Simulation summary

surface obtained by adding 3.1 F atoms per nm² to bare Al(100), recoil ejection of AlF from the surface, whole AlF group kicked away from the surface along its normal, ligands shared with neighbours included, 7 Al-Al and 1 F-Al surface bonds, Al 3.82 Å below the topmost atom, 1.27 nm² slab cell at 0 K, single trajectory, 5.907 eV recoil, fragment = kicked atoms and clinging ligands, less whatever has broken away
functional: r²SCAN molecular dynamics
peak retarding force on the leaving fragment: 2.60 eV/Å
rise of the departing fragment at the greatest force: 1.01 Å